Simulation summary

With r²SCAN, we obtain for CuI (F4̄3m) (in shear on (111) along [11-2], other stresses relaxed) a shear force per unit deformed area at 21% shear strain of 1.68 GPa, a shear force per unit deformed area at 24.5% shear strain of 1.83 GPa, a shear force per unit deformed area at 28% shear strain of 1.95 GPa, a shear force per unit deformed area at 31.5% shear strain of 2.04 GPa, a shear force per unit deformed area at 35% shear strain of 2.13 GPa and a shear force per unit deformed area at 38.5% shear strain of 2.20 GPa. With DD-r²SCAN, we obtain for substitutional Cr on the Al site in wurtzite AlN (net spin 4 μB at charge -1 and 5 μB at charge -2) (remark: such barriers missed their lab check, and real ones can be far lower) a height of the crossing point above the initial-state minimum in the configuration coordinate diagram, electron capture at q = -1 of 0.02 eV and an electron capture barrier from Marcus theory (initial charge state -1) of 0.01 eV.